Computed values

1. surface reaction Al(CH$_{3}$)$_{3}$_ads → Al(CH$_{3}$)$_{2}$_ads + CH$_{3}$_ads on Mo(110) with a F precoverage of 10.7 × 10¹⁴ atoms/cm², 1.12 nm² surface supercell: harmonic transition-state theory on rev-vdW-DF2 (remark: this method missed its lab check on clean surfaces' barriers; the layer has a lower arrangement that the search missed; the saddle has no imaginary mode on a rigid slab; the layer rearranges into a higher form than its reference, and a lower one may exist; may be too fast, as any rise to the separated fragments isn't counted) log10 of the probability of reaction per impinging gas molecule at 300 °C, provided the layer does not block it 0.0
2. the reaction Ru(PhEt)(chd)* → Ru(cyclo[CH2CHCHCHCHCH])(PhEt)* + H* on Ru(0001) precovered with 0.6 PhEt per nm², 1.59 nm² cell, PhEt: ethylbenzene, chd: 1,3-cyclohexadiene: harmonic transition-state theory on optB88-vdW//rev-vdW-DF2 (remark: the same calculation in rev-vdW-DF2 missed its lab check on clean surfaces' barriers; any barrier to entering the layer is left out; may be too fast, as any rise to the separated fragments isn't counted) log10 of the probability of reaction per impinging gas molecule at 300 °C, provided the layer does not block it 0.0